Simulation summary

Pt₇CoGe₂ [#8] | GGA-PBEsol | near-EF spin polarization: -35.01 % | Voigt–Reuss–Hill shear modulus: 60.20 GPa | E_VRH: 164.7 GPa | largest atomic spin magnetic moment: 1.667 μB | Poisson's ratio (Hill): 0.368 | aggregate compressional wave velocity VP: 4.138 km/s
In₆TiHfSc₄ [#139] | TPSS | near-EF spin polarization: 19.20 % | largest atomic spin magnetic moment: 0.328 μB
Fe₂ErSi₂ [#139] | MS-B86bl | near-EF spin polarization: -74.94 % | largest atomic spin magnetic moment: 2.635 μB
Bi₂CoO₆ [#162] | GGA-PBEsol | near-EF spin polarization: -49.35 %
Au₉PtNi₂ [#12] | GGA-PBEsol (remark: doubtful) | near-EF spin polarization: -14.29 % | largest atomic spin magnetic moment: 0.193 μB
Mn3GaN [Pm-3m] | GGA-PBEsol | near-EF spin polarization: -29.05 % | largest atomic spin magnetic moment: 0.897 μB; vs measured: ordered moment = 2.34 μB (cubic, for Mn, 4.2 K)
VHfCa₂N₄ [#10], at the lattice parameters of Ca₂HfTaN₄ | WC | near-EF spin polarization: 71.43 % | largest atomic spin magnetic moment: 0.758 μB
Cu₅W [#155], at the lattice parameters of WPt₅ | LDA | near-EF spin polarization: 11.32 % | largest atomic spin magnetic moment: 0.493 μB
Pt₂PdFe [#123], +1.5% [110] uniaxial strain, lateral dimensions fixed | LAK (remark: doubtful) | near-EF spin polarization: -54.53 %
FeVSb [#194], +1.5% strain applied along the [1-100] axis | GGA-PBEsol (remark: doubtful) | near-EF spin polarization: 10.75 % | largest atomic spin magnetic moment: 0.309 μB
NiPdAg₃ [#10], at 16 gigapascals | HSE12 (remark: doubtful) | near-EF spin polarization: -2.26 % | largest atomic spin magnetic moment: 1.055 μB
Ge₂MnSe₄ [#166] | rVV10 (remark: doubtful: two programs disagree under rVV10) | near-EF spin polarization: 15.73 %